compound & symmetry & functional & imaginary part of the interband dielectric function at 3 eV & imaginary part of the interband dielectric function at 5 eV \\
\hline
rhombohedral AlIn2LaPd4 & R-3m, #166 & r²SCAN & 7.4 & 5.5 \\